According to PET-OMat-S (machine-learned potential), Sc4Zr2Al2ON (I4/mmm, No. 139) (remark: without LO-TO splitting) has a highest optical phonon frequency at Γ of 544 cm⁻¹.